First-principles data

We ran DFT (PBE) on CoPd3B2 (No. 42) and found that its average DOS within approximately ±0.2 eV of the Fermi level is 0.629 states/eV per atom, its spin polarisation in the vicinity of the Fermi level is -32.74 % and its highest spin moment of any atom is 1.297 Bohr magnetons.
When Ge2SbGaTe5 (No. 156) (-0.75% isotropic strain within the (0001) plane) is calculated with r²SCAN+rVV10, the average DOS within approximately ±0.2 eV of the Fermi level is 0.277 states/eV per atom.
We ran DFT (PBEsol) on HfZr2N3 (No. 139) (-0.8% axial strain in the [001] direction) and found that its average DOS within approximately ±0.2 eV of the Fermi level is 0.304 states/eV per atom, its energy relative to the unstrained structure is 1.444 meV per atom and its applied uniaxial stress (σ > 0 for tension) is -4.663 GPa.
We ran DFT-LDA on Li2Zn (P6/mmm) and found that its average DOS within approximately ±0.2 eV of the Fermi level is 0.381 states/eV per atom, its avg. Fermi velocity v_F is 8.199 10⁵ m/s, its Hill shear modulus is 21.71 GPa, its Young's modulus (Voigt–Reuss–Hill average) is 54.77 GPa, its second-order elastic constant C11 is 73.57 GPa and its second-order elastic constant C12 is 19.69 GPa.